Formula; Symmetry; System; Functional; Remark; Result
Zr3Mn8Ga; P3m1, No. 156; -; HISS; -; "mean density of states in a window of roughly ±0.4 eV centred on EF 0.352 states/eV per atom; near-EF spin polarization -8.36 %; maximum spin magnetic moment on a single atom 3.674 Bohr magnetons"
Heusler FeCo2Ga (110); -; 8.0 Å film; PBEsol+DMFT; -; "maximum long-time d-shell magnetic moment in the paramagnetic phase 2.595 Bohr magnetons; maximum equal-time d-shell moment 2.793 Bohr magnetons"
Sc6Sn2Si (10-10); P-62m, No. 189; 19.9 Å film; PBEsol; -; work function φ 3.7 eV
HfTa5Mo4 (101); P4/mmm, No. 123; 12.6 Å film; r2SCAN; -; work function φ 3.7 eV
MgCd2Cl6; C2/m, No. 12; two-dimensional structure, 1 layer; r2SCAN+D4; doubtful: it includes the strain energy of another functional's geometry; E_form -1.6 eV atom⁻¹
AlOCl; Pca21; sheet, 2 layers; HSE06+D3; -; "calculated lowest direct bandgap 5.775 eV; hole effective mass (harmonic mean over directions) 1.401 m_e"
CeAgAs2; P4/nmm; neutral Ag-on-Ce antisite, 32-atom cell; PBEsol; -; "near-EF spin polarization 4.60 %; total magnetization of the cell 0.324 Bohr magnetons; maximum spin magnetic moment on a single atom 0.089 Bohr magnetons"
Ge11Si; R3; neutral Si interstitial, 48-atom cell; r2SCAN; -; largest displacement of a host atom 0.100 Å
ZrPtGa2; Pnma, No. 62; neutral missing Pt atom (v_Pt), 32-atom cell, from the pure elements; PET-OMAD-S (machine-learned potential); -; E_form 2.5 eV
HfNb2Ge; -; film with its surfaces parallel to the (001) planes, about 8 Å thick (on the ordered crystal's own axes), with Zr for the outermost Nb; BEEF-vdW; -; mean density of states in a window of roughly ±0.2 eV centred on EF 0.999 states/eV per atom
AlGaPbBr6; R3; -; HSE06+D3(BJ); -; calculated energy band gap 3.6 eV
Cu3Sc2InO6; C2/m; -; HSE06; -; "polycrystalline shear modulus in the Voigt-Reuss-Hill approximation 45.02 GPa; polycrystalline Young's modulus (Hill) 122.2 GPa; excess enthalpy over a mechanical mixture of R-3m CuInO2 and R-3m CuScO2 18.07 meV per atom; VRH Poisson's ratio 0.357; longitudinal sound velocity vl (polycrystalline) 6.255 km s⁻¹; transverse acoustic velocity vT in polycrystalline form 2.948 km s⁻¹"
HfTa3C4; Cmmm, No. 65; neutral missing Ta atom (v_Ta) (site 2 of 2), 32-atom cell; PBEsol; -; mean density of states in a window of roughly ±0.4 eV centred on EF 0.251 states/eV per atom
Zr2CoNi9; P4/mmm, No. 123; neutral missing Zr atom (v_Zr), 48-atom cell; r2SCAN; -; "average outward relaxation of the first-neighbor shell around the defect -0.091 Å; largest displacement of a host atom 0.114 Å"
TiPdIn (10-10); P6_3/mmc, No. 194; 12.0 Å film; PBEsol; -; mean density of states in a window of roughly ±0.2 eV centred on EF 1.020 states/eV per atom
MoCoGe (001); Pnma, No. 62; 10.4 Å film; PBEsol; -; mean density of states in a window of roughly ±0.2 eV centred on EF 0.940 states/eV per atom